First-principles data

crystal  space group  method  frequency-pressure slope of the highest phonon mode [cm-1/GPa]  mode Grüneisen parameter of the highest-frequency phonon  lowest Grüneisen parameter among modes from 50 cm-1 upward  bulk modulus B [GPa]
As1 Hg1 P1  R3m, No. 160  r2SCAN+rVV10  2.6  0.15  0.15  24